First-principles data

| crystal | symmetry | system | experiment | functional | remark | result |
|---|---|---|---|---|---|---|
| AlInO₃ | C2/m | - | - | DFT-PBEsol | - | volume 11.8 Å³/atom |
| CdCrF6 | R-3 | neutral Cd-on-Cr antisite, 32-atom cell | - | DFT-r2SCAN | - | mean outward shift of the defect site's first shell of neighbours 0.329 Å; largest shift of a host atom 0.348 Å |
| AlCaMgPt₂ | - | film, in (100) orientation,, roughly 10 Å in thickness, outermost Al sites occupied by In | - | vdW-DF3-opt1 | - | work function 3.98 eV |
| (101̄0) AlCaMg surface | P6̄2m | 20.3 Å thick | - | DFT-r2SCAN | - | work function 3.08 eV |
| InGa2Sn | P4/nmm | neutral Ga vacancy (8-fold site), 32-atom cell | - | DFT-r2SCAN | doubtful | density of states within about 0.4 eV of the Fermi level 0.492 states/eV per atom |
| (101) CoGaZr₄ surface | P4/mcc | 8.3 Å thick | - | DFT-r2SCAN | - | surface energy 1.77 J/m2 |
| ordered ReS₀.₅Te₁.₅ | P1̄ | 2D form, 2L | - | r²SCAN+D3(BJ) | - | electron affinity 4.05 eV |
| (112̄0) CaMg₅P₄ surface | P3̄m1 | 4.2 Å thick | - | DFT-HSE06 | - | theoretical band gap 2.07 eV |
| CoNi₂Pt₂ | C2 | - | - | SOGGA | - | net moment 0.77 μB/atom |
| Al₂CaSe₄ | - | film, in (100) orientation,, around 7 Å in thickness, indices relative to the ordered structure's axes, outermost Se exchanged for S | - | DFT-HSE06 | - | electron affinity 2.82 eV |
| RhRu₃Si₄Y₂ | P4̄m2 | Rh_Ru× defect (site 3 of 3), cell size N_atoms = 30 | - | DFT-PBEsol | - | density of states within about 0.4 eV of the Fermi level 0.440 states/eV per atom |
| Al₆C₃N₂ | R3̄m | In_Al defect (next to 1 C and 3 N), substituted fraction x = 1/18 | - | HSE12s | - | theoretical widest gap near the Fermi level 0.493 eV; theoretical gap between filled and empty levels 0.493 eV |
| CuHfTi | P4/nmm | - | - | r²SCAN+D3(BJ)-ATM | - | energy of formation -0.13 eV/atom |
| (001) Ge₂LaPd₄ surface | P4₂/mnm | 3.9 Å thick | - | WC | - | work function 3.89 eV |
| (112̄0) CoNi₂Pd surface | P6̄m2 | 5.1 Å thick | - | DFT-PBEsol | - | theoretical band gap 0.00 eV |
| Zr4Co7Ge6 | Im-3m | Fe substituting for Co (6-fold site), 1 in 14 | - | DFT-PBEsol | - | density of states within about 0.4 eV of the Fermi level 0.515 states/eV per atom |
| Ba₂MnO₆U | Fm3̄m | Ta_U defect, substituted fraction x = 1/4 | - | SOGGA | - | net spin moment of the cell 19 μB; largest spin moment on one atom 4.078 μB |
| TaCoTe2 | P21/c | - | - | HSEsol | - | density of states within about 0.4 eV of the Fermi level 0.259 states/eV per atom |
| (010) AlBiTe₃ surface | P2₁/m | 12.4 Å thick | - | PET-OMat-S (machine-learned potential) | - | surface energy 0.14 J/m2 |
| Mo₂S₈TiW | Pmm2 | - | - | HSE06+D3(BJ) | - | density of states within about 0.4 eV of the Fermi level 0.174 states/eV per atom |
| Si₆Sn | Cm | V_Si× defect (site 1 of 12), 42-atom supercell, Sn-rich conditions | - | SevenNet-0 (machine-learned potential) | doubtful: a label or description may not fit the structure that was computed | defect formation energy 0.22 eV |
| GaY₃Zn₂ | C2/m | - | - | DFT (LDA) | - | theoretical band gap 0.00 eV |
| AuAg5 | P-62m | - | - | DFT-PBEsol | - | density of states within about 0.2 eV of the Fermi level 0.291 states/eV per atom |
| BaZn | P63/mmc | (11-20) surface, 11.5 Å film | - | HISS | - | work function 2.60 eV |
| CaGe₃V | P6₃/mmc | - | - | r²SCAN+D3(BJ)-ATM | - | density of states within about 0.2 eV of the Fermi level 0.376 states/eV per atom |
| hexagonal cadmium(II) selenide | - | - | band gap 1.7 eV (bulk) | DD-r²SCANH | - | theoretical widest gap near the Fermi level 2.012 eV; theoretical gap between filled and empty levels 2.012 eV |
| hexagonal H₃LaO₃ | - | - | - | DFT-PBEsol | - | volume 9.9 Å³/atom |
| Pt2Au2Cu3 | P-1 | (010) surface, 10.7 Å film | - | vdW-DF3-opt1 | - | density of states within about 0.2 eV of the Fermi level 0.451 states/eV per atom |
| Fe5CoNi4 | P4/mmm | - | - | r²SCAN+rVV10 | doubtful: it includes the strain energy of another functional's geometry | energy of formation -0.08 eV/atom |
| AlNi₆Ti | P4/mmm | - | - | DFT-HSE06 | - | density of states within about 0.4 eV of the Fermi level 0.500 states/eV per atom |
| Mg3ZnSe4 | P-43m | - | - | DFT-PBEsol | - | energy of formation -1.07 eV/atom |
| (010) BiO₈SbY₂ surface | Cmmm | 3.6 Å thick | - | SevenNet-0 (machine-learned potential) | - | surface energy 0.79 J/m2 |